DFT results

Compound	Case	Method	Remark	Arrhenius activation energy for desorption of the gaseous product at 250 °C [eV]	Decadic logarithm of the rate constant for release of the gaseous product from the surface in s⁻¹ at 250 °C
amorphous HfO2 with 6.7×10¹⁴ OH/cm²	reaction O-H* + Ge2H6 → O-GeH3* + GeH4, 1.19 nm² cell, gas at 10 Pa	transition-state theory on optB88-vdW//r2SCAN+rVV10	not checked against measurements; one patch of a glass that a learned potential made	0.37	10.5